With r2SCAN, we obtain for ScIn3F6 (Fmmm) an electric field gradient V$_{zz}$ at Sc of -0.96 ×10²¹ V/m², an EFG asymmetry parameter η at the Sc site of 0.83, a Sc NQCC (absolute value) of 5.12 MHz and a highest Sc NQR frequency of 1.02 MHz.
Calculations on monoclinic MgVN$_2$ (P2/c) with r2SCAN yield a net magnetization of 0.00 μB per atom.
With r2SCAN, we obtain for La3CoGaS7 (P63) a C11 of 106 GPa, a C12 of 36.8 GPa, a C13 of 48.4 GPa, a C33 of 60.1 GPa and a C44 of 34.6 GPa.
With r2SCAN, we obtain for tetragonal SrCa$_8$Mg$_4$ (I4/mmm) a Mg NQCC (absolute value) of 2.23 MHz and a highest Mg NQR frequency of 0.636 MHz.
Calculations on monoclinic Ba$_2$Zr$_6$O$_{13}$ (C2/m) with r2SCAN yield an unscreened Drude plasma energy of 1.91 eV, a minimum unscreened ħω_p over polarizations of 0.15 eV, a ħω of the lowest plasmon of 1.86 eV, an energy width of the transparent range above the plasmon of 3.52 eV, a fraction of incident sunlight absorbed by an opaque specimen of 78 % and a daylight transmittance of a 10 nm film of 89 %.
Calculations on Zr5P2Se4 (R-3m) with r2SCAN+rVV10 yield a formation enthalpy of -1.56 eV/atom.
With r2SCAN, we obtain for monoclinic Y$_4$AsS$_2$ (C2/m) a mean Bader charge on yttrium atoms of 1.44 e, a mean Bader charge on arsenic atoms of -2.26 e and a mean Bader charge on sulfur atoms of -1.75 e.
Measurements on BaSn(PO4)2 (C2/m) find an optical gap of 3.65 eV (UV absorption edge, UV-Vis absorption). Calculations on trigonal BaSn(PO$_4$)$_2$ (P-3) with HSE06 yield a theoretical smallest direct gap of 6.26 eV, a theoretical SOC-corrected band gap of 5.94 eV and a theoretical minimum direct band gap with spin-orbit coupling of 6.24 eV.
With r2SCAN, we obtain for hexagonal SrCu$_2$Al (P6$_3$/mmc) a daylight transmittance of a 10 nm film of 49 %, a width of the hyperbolic frequency range of 0.01 eV and an average imaginary part of the interband relative permittivity (800–2500 nm) of 16.
With r2SCAN, we obtain for monoclinic AcRuO$_4$Cl (C2/m) a theoretical energy gap of 1.06 eV.
With r2SCAN, we obtain for cubic SrLaAu$_2$ (Fm-3m) a shortest La–Au bond length of 3.27 Å and a shortest Sr–Au bond length of 3.27 Å.
Calculations on delafossite CoPdO$_2$ with r2SCAN+U yield a CIE L* of 64, a colour parameter a* of 4, a CIE 1976 b* coordinate of -6 and a chroma C* of 7.